With rev-vdW-DF2, we obtain for the reaction CH* → C* + H* on Al-terminated NiAl(100) a breaking C-H bond distance at the TS of 1.73 Å, a ν_imag of the transition state (magnitude, slab frozen) of 1143 cm-1, a transition-state net Bader charge of the adsorbate of -2.61 e and a ΔZPE‡ (forward) of -0.14 eV. With rev-vdW-DF2, we obtain for the reaction Ir(hfac)(CO)2* → Ir(CF3C(O)CC(CF3)O)(CO)2* + H* on Ir(100) (hfac: hexafluoroacetylacetonate) (remark: it probably has a faster way to split) a breaking C-H bond distance at the TS of 1.50 Å, a ν_imag of the transition state (magnitude, slab frozen) of 820 cm-1, a transition-state net Bader charge of the adsorbate of -0.70 e and a ΔZPE‡ (forward) of -0.15 eV. With rev-vdW-DF2, we obtain for the reaction Ru(Me-amd)2(CO)2* → Ru(CH3NC(CH3)NCH2)(Me-amd)(CO)2* + H* on Ru(10-15) precovered with 5.9 CH3 per nm² (1.69 nm² cell, Me-amd: N,N'-dimethylacetamidinate) (remark: the layer rearranges into a higher form than its reference, and a lower one may exist; the search may have missed a lower arrangement of the layer) a breaking C-H bond distance at the TS of 1.57 Å, a ν_imag of the transition state (magnitude, slab frozen) of 1030 cm-1, a transition-state net Bader charge of the adsorbate of -1.07 e and a ΔZPE‡ (forward) of -0.16 eV. With rev-vdW-DF2, we obtain for the reaction Ni(EtCp)2* → Ni(cyclo[C(CHCH3)CHCHCHCH])(EtCp)* + H* on Ni/Si-terminated NiSi(111) precovered with 5.2 Cl per nm² (1.54 nm² cell) (remark: the layer rearranges into a higher form than its reference, and a lower one may exist; the search may have missed a lower arrangement of the layer) a breaking C-H bond distance at the TS of 1.89 Å, a ν_imag of the transition state (magnitude, slab frozen) of 78 cm-1, a transition-state net Bader charge of the adsorbate of -0.67 e and a ΔZPE‡ (forward) of -0.15 eV. With rev-vdW-DF2, we obtain for the HCO–H bond-breaking step HCHO* → HCO* + H* on Al-terminated D023-ZrAl3(110) a breaking C-H bond distance at the TS of 1.83 Å, a ν_imag of the transition state (magnitude, slab frozen) of 726 cm-1, a transition-state net Bader charge of the adsorbate of -1.90 e and a ΔZPE‡ (forward) of -0.18 eV. Calculations on the reaction cyclo[C(CCH2)CHCHCHCH]* → cyclo[C(CCH2)CCHCHCH]* + H* on Co/Si-terminated CoSi2(110) with rev-vdW-DF2 yield a breaking C-H bond distance at the TS of 1.67 Å, a ν_imag of the transition state (magnitude, slab frozen) of 745 cm-1, a transition-state net Bader charge of the adsorbate of -1.77 e and a ΔZPE‡ (forward) of -0.11 eV. With rev-vdW-DF2, we obtain for the Rh(CH2CHCH2) + O → Rh(CH2CHCH) + OH reaction with all species adsorbed on Rh(100) a breaking C-H bond distance at the TS of 1.40 Å, a hydrogen-oxygen distance in the activated complex (bond being formed) of 1.20 Å, a ν_imag of the transition state (magnitude, slab frozen) of 1350 cm-1, a transition-state net Bader charge of the adsorbate of -0.66 e and a ΔZPE‡ (forward) of -0.14 eV.